With r²SCAN, we obtain for the Σ13(431)[-111] STGB in bcc Nb (remark: not checked against measurements; the work of separation may be too high; may depend on the cell's size) a work of separation (W_sep) of 3.75 J/m^2.
Calculations on the Σ15 (5-12)[11-2] symmetric tilt grain boundary in CsCl-type IrAl with r²SCAN (remark: not checked against measurements) yield a work of separation (W_sep) of 3.55 J/m^2.